Computed values

With HSE06 on r²SCAN geometries, we obtain for the recoil ejection of Hf from the surface of fluorinated monoclinic HfO2(001) with 7.6 bridging F per nm² (kick 25° from the outward normal at a random open azimuth to the Hf atom, which has 4 Hf-O and 2 Hf-F bonds to the surface and lies 1.13 Å below the highest atom, 1.06 nm² cell at 0 K) (remark: not checked against measurements) an energy required to fully detach neutral Hf without re-optimisation of any atomic positions of 25.63 eV.